gaseous As(OEt) (name: ethoxoarsenic) was studied in ωB97M-V//ωB97X-D3(BJ) (remark: the singlet is spin-contaminated, so the true gap is probably about twice this), where its singlet–triplet electronic energy gap (E_S − E_T) equals 0.27 eV.
5-atom In cluster on the unpassivated (001) surface of β-Mo2N-type tetragonal W2N (lowest form found, unreacted with the surface) was studied in PBEsol (remark: the same calculation in r2SCAN+rVV10 missed its lab check; the surface is metastable, as it has a lower form), where its energy gain per atom on clustering of isolated adatoms (positive if clustering is favourable) equals -0.01 eV, its detachment energy of one atom to an isolated adatom equals 0.02 eV, its E_b/n relative to isolated gas-phase atoms (positive = bound) equals 3.50 eV and its splitting energy into 3-atom + 2-atom adsorbed clusters equals 0.39 eV.
Within rev-vdW-DF2, the reaction cyclo[C(CHCH2)CH(O)CHCHCHCH]* → cyclo[C(CHCH)CH(O)CHCHCHCH]* + H* on Ru(10-15) is found to have a d_TS(C-H), breaking bond of 1.69 angstrom, a rigid-slab imaginary frequency at the first-order saddle point, given as a positive number of 788 cm-1, a net atomic Bader charges summed over the adsorbate in the transition state of -1.21 e and a ZPE correction to the forward barrier of -0.22 eV.
An O atom (bonded to 3 In and 1 Zn; 3.68 Å from the defect) at an O vacancy (charge +2; the missing O was bonded to 1 In and 3 Zn; nearest metals Zn at 2.0 Å, Zn at 2.3 Å, In at 2.6 Å, Zn at 2.7 Å and Zn at 3.3 Å) in amorphous In-Zn oxide (In:Zn = 1:3) was studied in r2SCAN (remark: such values missed their lab check; a learned potential made the glass), where its NQCC C_Q for ¹⁷O equals 3.58 MHz and its EFG asymmetry parameter η equals 0.65.